Computed values

With B2GP-PLYP-D3(BJ)//ωB97X-D3(BJ), we obtain for the gas-phase dissociative electron attachment e⁻ + HfMeF2 → HfMeF + F⁻ (remark: not checked against measurements; the spin-orbit correction may lower a closed shell slightly too much) a thermochemical threshold energy at 0 K of 3.47 eV.
Calculations on the gas-phase dissociative ionization e⁻ + SnMe3(OiPr) → SnMe2(OiPr)⁺ + CH3 + 2 e⁻ with ωB97M-V//ωB97X-D3(BJ) (remark: not checked against measurements) yield a thermochemical threshold energy at 0 K of 9.35 eV.
Calculations on the gas-phase dissociative ionization e⁻ + VO(NH2)2 → VO(NH2)⁺ + NH2 + 2 e⁻ with ωB97M-V//ωB97X-D3(BJ) (remark: not checked against measurements) yield a thermochemical threshold energy at 0 K of 11.47 eV.
Calculations on the gas-phase ion-pair formation e⁻ + n-C3F7OCH3 → CF3CF2CF2OCH2⁺ + H⁻ + e⁻ (parent molecule: heptafluoropropyl methyl ether) with r2SCAN-D4//ωB97X-D3(BJ) (remark: not checked against measurements) yield a thermochemical threshold energy at 0 K of 11.54 eV.
With r2SCAN-D4//ωB97X-D3(BJ), we obtain for the gas-phase dissociative electron attachment e⁻ + i-C3F7CN → CF3CFCN⁻ + CF3 (parent molecule: heptafluoroisobutyronitrile) (remark: not checked against measurements) a thermochemical threshold energy at 0 K of 0.52 eV.
With PBE0-D3(BJ)//ωB97X-D3(BJ), we obtain for the gas-phase dissociative electron attachment e⁻ + SiH3(NsBu2) → SiH3⁻ + NsBu2 (remark: not checked against measurements) a thermochemical threshold energy at 0 K of 2.19 eV.
With r2SCAN-D4//ωB97X-D3(BJ), we obtain for the dissociative attachment process e + CH<sub>3</sub>Br → H + CH<sub>2</sub>Br⁻ in the gas phase (remark: not checked against measurements) a thermochemical threshold energy at 0 K of 3.34 eV.
With ωB97M-V//ωB97X-D3(BJ), we obtain for the gas-phase ion-pair formation e⁻ + SnBrI → SnBr⁺ + I⁻ + e⁻ (remark: not checked against measurements) a thermochemical threshold energy at 0 K of 6.73 eV.
With PBE0-D3(BJ)//ωB97X-D3(BJ), we obtain for the gas-phase reaction e + ClCO → CO + Cl⁺ + 2e (remark: not checked against measurements) a thermochemical threshold energy at 0 K of 13.65 eV.
Calculations on the ionizing electron–WCl<sub>4</sub>(NH<sub>2</sub>) collision producing WCl<sub>4</sub> + NH<sub>2</sub>⁺ + 2e in the gas phase with B2GP-PLYP-D3(BJ)//ωB97X-D3(BJ) (remark: not checked against measurements) yield a thermochemical threshold energy at 0 K of 14.31 eV.
With ωB97M-V//ωB97X-D3(BJ), we obtain for the gas-phase dissociative ionization e⁻ + AlMe(NMe2)2 → Al(NMe2)2 + CH3⁺ + 2 e⁻ (remark: not checked against measurements) a thermochemical threshold energy at 0 K of 13.48 eV.
With PBE0-D3(BJ)//ωB97X-D3(BJ), we obtain for the gas-phase dissociative electron attachment e⁻ + SbMe2 → SbMe + CH3⁻ (remark: not checked against measurements) a thermochemical threshold energy at 0 K of 2.33 eV.
With PBE0-D3(BJ)//ωB97X-D3(BJ), we obtain for the gas-phase dissociative ionization e⁻ + PH2(OiPr) → PH(OiPr)⁺ + H + 2 e⁻ (remark: not checked against measurements) a thermochemical threshold energy at 0 K of 10.80 eV.
Calculations on the gas-phase dissociative electron attachment e⁻ + Mo(NtBu)(NH2) → Mo(NH2) + NtBu⁻ with r2SCAN-D4//ωB97X-D3(BJ) (remark: not checked against measurements; a structure keeps a stray imaginary mode) yield a thermochemical threshold energy at 0 K of 4.28 eV.
With ωB97M-V//ωB97X-D3(BJ), we obtain for the gas-phase dissociative ionization e⁻ + In(OiPr) → In + OiPr⁺ (rearranged) + 2 e⁻ (remark: not checked against measurements) a thermochemical threshold energy at 0 K of 9.00 eV.
Calculations on the electron-induced dipolar dissociation of gaseous SeH(SH) into SeH⁺ and SH⁻ with r2SCAN-D4//ωB97X-D3(BJ) (remark: not checked against measurements) yield a thermochemical threshold energy at 0 K of 9.95 eV.
Calculations on the gas-phase dissociative electron attachment e⁻ + GaMe(NCO) → Ga(NCO)⁻ + CH3 with B2GP-PLYP-D3(BJ)//ωB97X-D3(BJ) (remark: not checked against measurements) yield a thermochemical threshold energy at 0 K of 0.59 eV.
With CCSD(T)//ωB97X-D3(BJ), we obtain for the gas-phase dissociative electron attachment e⁻ + BBr3(NCMe) → BBr2(NCMe) + Br⁻ (NCMe: acetonitrile) (remark: not checked against measurements) a thermochemical threshold energy at 0 K of -0.25 eV.
Calculations on the gas-phase ion-pair formation e⁻ + TaO(NH2)2 → TaO(NH2)⁺ + NH2⁻ + e⁻ with r2SCAN-D4//ωB97X-D3(BJ) (remark: not checked against measurements) yield a thermochemical threshold energy at 0 K of 11.17 eV.
With PBE0-D3(BJ)//ωB97X-D3(BJ), we obtain for the gas-phase dissociative ionization e⁻ + SeHMe → SeMe⁺ + H + 2 e⁻ (remark: not checked against measurements) a thermochemical threshold energy at 0 K of 11.89 eV.
With CCSD(T)//ωB97X-D3(BJ), we obtain for dissociative ionization of gas-phase MnF<sub>2</sub> by electron impact to give MnF⁺ + F + 2e⁻ (remark: not checked against measurements) a thermochemical threshold energy at 0 K of 13.65 eV.
Calculations on the gas-phase ion-pair formation e⁻ + RuMeCl2 → RuMeCl⁺ + Cl⁻ + e⁻ with ωB97M-V//ωB97X-D3(BJ) (remark: not checked against measurements) yield a thermochemical threshold energy at 0 K of 8.19 eV.
Calculations on the gas-phase dissociative ionization e⁻ + GaMe(OAc) → GaMe⁺ + OAc + 2 e⁻ with PBE0-D3(BJ)//ωB97X-D3(BJ) (remark: not checked against measurements) yield a thermochemical threshold energy at 0 K of 10.72 eV.
Calculations on the gas-phase ion-pair formation e⁻ + SnMe3(OMe) → SnMe3⁺ + OCH3⁻ + e⁻ with B2GP-PLYP-D3(BJ)//ωB97X-D3(BJ) (remark: not checked against measurements) yield a thermochemical threshold energy at 0 K of 8.32 eV.